Computed values

Compound & System & Theory & Remark & Result \\
\hline
free-standing (111) slab of polar orthorhombic (Pca21) ZrO$_2$ with 5 cation layers & polar axis along c, 2 O replaced by NH on each surface per 46 Å² cell & r2SCAN+rVV10 & not checked against measurements & mean bond length of N bound to 4 cations (inside the film) 2.13 Å; mean Bader charge of N bound to 4 cations (inside the film) -1.66 e \\
otherwise hydrogen-covered germanium (110) surface & reaction PH2C(CH3)3(g) → PH2* + C(CH3)3* (dissociative adsorption) at two bonded surface atoms (bare Ge and bare Ge), lateral cell area of 1.36 nm² & r2SCAN+rVV10 & not checked against measurements & pre-reaction adsorption energy, negative when bound -1.37 eV; E(product) − E(separated reactants) -1.49 eV \\